Formula & Space group & System & Theory & Result \\
\hline
TiW₃C₂N₂ & P3m1 & -0.8% uniaxial strain along [1-100] & PBEsol & mean transverse normal strain 0.197 % \\
Ge₂SeTe & - & 2D slab & rev-vdW-DF2 & valence band maximum below the vacuum level 4.47 eV \\
W₂CGe & P6₃/mmc & - & MACE-MPA-0 (machine-learned potential) & bulk modulus K 227 GPa \\
KNaI₂ & R-3m & +1.5% biaxial strain in the (0001) plane & PBEsol & computed E_g 3.61 eV \\